Calculated properties

## wurtzite AlN (space group P6₃mc), Li-Zn pair (LiAl–ZnAl), charge 0, spin 3/2, about Cs symmetry, nucleus: N with 3 Al at 1.89 to 1.92 Å and 1 Li at 2.13 Å, with the most spin, mean of 2 alike
DD-PBE0 on HSE06 geometries results
isotropic ¹⁴N hfcc: 6.19 MHz
¹⁴N anisotropic hyperfine constant b (A∥ = a + 2b): 11.5 MHz
quadrupolar coupling constant CQ for nitrogen-14: 5.57 MHz
spin density integrated over the atom's Voronoi cell: 0.738 electrons

## h-BN (space group P63/mmc), Si on B's site next to Si on B's site, at the measured lattice, charge +1, spin 1/2, about C1 symmetry, nucleus: N with 3 B at 1.45 Å, 3.07 Å from the atom with the most spin
r2SCAN on HSE06 geometries results
remark: in a test radical the isotropic part was over 25% off the all-electron value
isotropic ¹⁴N hfcc: 15.0 MHz
¹⁴N anisotropic hyperfine constant b (A∥ = a + 2b): 3.27 MHz